DFT results

monoclinic ZrO2, nearest-neighbor Ti_{Zr}–V_{O} pair, O site (3 × Zr, 2.05–2.16 Å), q = +2; r2SCAN (remark: such values missed their lab check); O 1s XPS binding energy shift from the pristine host (initial-state approximation, one atom 1.9 Å away from the defect center): 0.69 eV; O 1s XPS binding energy shift from the pristine host (initial-state approximation, one atom 2.0 Å away from the defect center): 0.76 eV; O 1s XPS binding energy shift from the pristine host (initial-state approximation, one atom 2.2 Å away from the defect center): 0.52 eV; O 1s XPS binding energy shift from the pristine host (initial-state approximation, one atom 2.4 Å away from the defect center): 0.25 eV; initial-state ΔEB(O 1s), defective minus perfect crystal, for a single atom 2.9 Å from the defect centre (lower signed value of 2 site types there): 0.51 eV; O 1s BE(defective) − BE(pristine), initial state only, single atom, higher-valued of 2 kinds of site at 2.9 Å from the defect centre: 0.78 eV
ZrHfO4 in #7, nearest-neighbor Al_{Hf}–Y_{Hf} pair, -2 charge state, polar o-phase, Hf and Zr ordered on alternate (001) planes; r2SCAN (remark: such values missed their lab check); O 1s XPS binding energy shift from the pristine host (initial-state approximation, one atom 1.2 Å away from the defect center): -0.66 eV; O 1s XPS binding energy shift from the pristine host (initial-state approximation, one atom 1.4 Å away from the defect center): -0.73 eV; O 1s XPS binding energy shift from the pristine host (initial-state approximation, one atom 2.3 Å away from the defect center): -0.46 eV; initial-state ΔEB(O 1s), defective minus perfect crystal, for a single atom 2.8 Å from the defect centre (lower signed value of 2 site types there): -0.50 eV; O 1s BE(defective) − BE(pristine), initial state only, single atom, higher-valued of 2 kinds of site at 2.8 Å from the defect centre: -0.44 eV; initial-state O 1s core-level binding-energy shift relative to the perfect crystal, averaged over 2 atoms 2.9 Å from the defect center: -0.52 eV
monoclinic Ga2O3, nearest-neighbor F_{O}–In_{Ga} pair, defect charge +1, 6-fold Ga site (Ga–O 1.94–2.07 Å) and 3-fold O site (O–Ga 1.84–1.94 Å); r2SCAN (remark: such values missed their lab check); O 1s XPS binding energy shift from the pristine host (initial-state approximation, one atom 3.2 Å away from the defect center): 0.34 eV; O 1s XPS binding energy shift from the pristine host (initial-state approximation, one atom 3.3 Å away from the defect center): 0.32 eV; O 1s XPS binding energy shift from the pristine host (initial-state approximation, one atom 3.7 Å away from the defect center): 0.55 eV; initial-state ΔEB(O 1s), defective minus perfect crystal, for a single atom 3.8 Å from the defect centre (lower signed value of 2 site types there): 0.29 eV; O 1s BE(defective) − BE(pristine), initial state only, single atom, higher-valued of 2 kinds of site at 3.8 Å from the defect centre: 0.40 eV; O 1s XPS binding energy shift from the pristine host (initial-state approximation, one atom 3.9 Å away from the defect center): 0.51 eV
monoclinic HfO2 in P21/c, Sc on Hf's site next to a vacancy of O, charge +1, on the O site with 3 Hf at 2.04 to 2.14 Å; r2SCAN (remark: such values missed their lab check); O 1s XPS binding energy shift from the pristine host (initial-state approximation, one atom 2.0 Å away from the defect center): 0.29 eV; O 1s XPS binding energy shift from the pristine host (initial-state approximation, one atom 2.1 Å away from the defect center): -0.01 eV; O 1s XPS binding energy shift from the pristine host (initial-state approximation, one atom 2.3 Å away from the defect center): 0.01 eV; O 1s XPS binding energy shift from the pristine host (initial-state approximation, one atom 2.4 Å away from the defect center): 0.02 eV; O 1s XPS binding energy shift from the pristine host (initial-state approximation, one atom 2.9 Å away from the defect center): 0.47 eV; O 1s XPS binding energy shift from the pristine host (initial-state approximation, one atom 3.0 Å away from the defect center): 0.12 eV
HfSiO4 in I41/amd, F on O's site next to Si on Hf's site, charge +1; r2SCAN (remark: such values missed their lab check); O 1s XPS binding energy shift from the pristine host (initial-state approximation, one atom 1.8 Å away from the defect center): 0.88 eV; initial-state O 1s core-level binding-energy shift relative to the perfect crystal, averaged over 2 atoms 2.0 Å from the defect center: 1.02 eV; O 1s XPS binding energy shift from the pristine host (initial-state approximation, one atom 2.6 Å away from the defect center): -0.68 eV; O 1s XPS binding energy shift from the pristine host (initial-state approximation, one atom 2.8 Å away from the defect center): 1.25 eV; O 1s XPS binding energy shift from the pristine host (initial-state approximation, one atom 2.9 Å away from the defect center): 1.41 eV; initial-state O 1s core-level binding-energy shift relative to the perfect crystal, averaged over 2 atoms 3.3 Å from the defect center: 0.35 eV